{"compound": "orthorhombic tin monoxide (SnO)", "space_group": "Pmn2₁", "system": "free-standing 2D crystal, 1L", "method": "DFT (LDA)", "directionally averaged hole effective mass (harmonic mean) [m₀]": 0.830}
{"compound": "Mo1 Se1 Te1", "system": "free-standing 2D crystal", "method": "rSCAN", "directionally averaged hole effective mass (harmonic mean) [m₀]": 0.753}
{"compound": "monoclinic Pt1 Se8 Sn3", "space_group": "C2/m", "method": "rev-vdW-DF2", "remark": "doubtful: the gap is so narrow that the bands may be inverted", "directionally averaged hole effective mass (harmonic mean) [m₀]": 0.231}
{"compound": "Mg4ZnS3Se2", "space_group": "Cm", "method": "DFT-PBE", "directionally averaged hole effective mass (harmonic mean) [m₀]": 0.787}
{"compound": "BiSbSe2Te", "space_group": "C2/m", "system": "sheet, 1 layer", "method": "PBE+D3(BJ)", "directionally averaged hole effective mass (harmonic mean) [m₀]": 0.455}
{"compound": "monoclinic O7 S1 Si2 Sn2", "space_group": "Cm", "method": "DFT (LDA)", "directionally averaged hole effective mass (harmonic mean) [m₀]": 0.857}
{"compound": "orthorhombic ordered In₀.₄Ga₀.₄Al₀.₂As", "space_group": "Imm2", "method": "DFT-PBE", "remark": "doubtful: the gap is so narrow that the bands may be inverted", "directionally averaged hole effective mass (harmonic mean) [m₀]": 0.053}
{"compound": "monoclinic ordered Cd₀.₇₅Hg₀.₂₅Se₀.₂₅S₀.₇₅", "space_group": "Pm", "method": "PW91", "directionally averaged hole effective mass (harmonic mean) [m₀]": 0.174}
{"compound": "monoclinic N4 O1 S1 Ti4", "space_group": "Cm", "method": "DFT-PBE", "remark": "doubtful", "directionally averaged hole effective mass (harmonic mean) [m₀]": 3.451}
{"compound": "monoclinic ordered In₀.₇₅Ga₀.₂₅Se", "space_group": "Pm", "method": "r2SCAN+D3(BJ)", "directionally averaged hole effective mass (harmonic mean) [m₀]": 0.192}
{"compound": "In2Sc2GaAlN6", "space_group": "Cm", "method": "RPBE", "remark": "doubtful", "directionally averaged hole effective mass (harmonic mean) [m₀]": 1.425}
{"compound": "orthorhombic Ge1 O4 Ti1", "space_group": "Cmmm", "method": "PBE+U", "directionally averaged hole effective mass (harmonic mean) [m₀]": 1.733}